{"formula": "Pt2InBi2", "sg": "P21/m", "xc": "r2SCAN", "bulk modulus [GPa]": 69}